First-principles data

We ran RPBE ΔSCF on r2SCAN+rVV10 geometries on a surface Ir atom (bonded to 9 Ir, and to O of the adsorbate; level with the adsorbate-free surface's top heavy atom) beside intact adsorbed SO2 on clean (111) surface of iridium (adsorbed at an areal density of 0.98/nm²) and found that its Fermi-referenced Ir 4f7/2 XPS binding energy calibrated to a single measured peak is 60.65 eV and its Ir 4f7/2 binding energy shift relative to the substrate peak is -0.16 eV.